First-principles data

[GFN1-xTB (tight binding)] cubic Ag₄BrCl₃ in P-43m: harmonic mean of the directional hole effective masses = 1.486 mₑ, Hill shear modulus = 5.41 GPa, E_VRH = 15.53 GPa, maximum phonon frequency at Γ (simulation cell) = 213.7 cm⁻¹, mixing enthalpy with respect to F-43m AgBr and F-43m AgCl = -6.469 meV atom⁻¹, isotropic Poisson ratio (VRH) = 0.435
[HSE06@PBE] orthorhombic GeO₄Sn in Cmmm, (010) slab, 9.8 Å thick film: E_vac − E_VBM = 8.51 eV
[DFT-PBE] orthorhombic HfSiTa in Fmmm, Ta-site W, 1 of 12 replaced: average DOS within approximately ±0.4 eV of the Fermi level = 0.553 states/eV per atom
[MS2] In2AlP2As in P3m1, Si substituting for As, 1 in 4 (remark: doubtful: it includes the strain energy of another functional's geometry): energy of substitution = 1.65 eV
[DFT-PBEsol] TaCu in R-3m, (11-20) surface, 6.9 Å film: calculated Eg = 0.00 eV
[DFT-PBEsol] orthorhombic AlAs₃Ga₂ in Imm2, (010) slab, 12.1 Å thick film: CBM depth below vacuum = 4.28 eV
[rVV10] Li2CaSiO4 in I-42m, (100) surface, 12.6 Å film (remark: doubtful: the cell may not be fully relaxed): E_vac − E_VBM = 6.96 eV
[DFT-r2SCAN] orthorhombic HfN₃TiZr in Imm2, neutral Hf vacancy, supercell of 30 atoms: average outward displacement of the defect's nearest neighbors = 0.102 Å, largest displacement magnitude among host-lattice atoms = 0.182 Å
[revTPSS] monoclinic CN₆SiZr₈ in C2/m (remark: doubtful: it includes the strain energy of another functional's geometry): mixing enthalpy with respect to P2/m Zr₄CN₃ and P2/m Zr₄SiN₃ = 43.31 meV atom⁻¹
[SCAN] MoSSe in P3m1, sheet, 1 layer (remark: doubtful): E_vac − E_VBM = 5.45 eV
[RPBE] epsilon-Ag₃Sn, (100) slab, 12.2 Å thick film (remark: doubtful: it includes the strain energy of another functional's geometry): surface formation energy = 0.41 J/m^2
[DFT-PBE] orthorhombic CN₃Nb₂V₂ in Imm2, (100) slab, 7.2 Å thick film (remark: doubtful: it includes the strain energy of another functional's geometry): surface formation energy = 2.80 J/m^2